compound, space group, method, result
TiHfSr2N4, No. 99, r2SCAN meta-GGA, formation energy per atom -1.61 eV per atom
Ag2Ca3NaO6, No. 8, r2SCAN+rVV10, volume 13.3 A^3/atom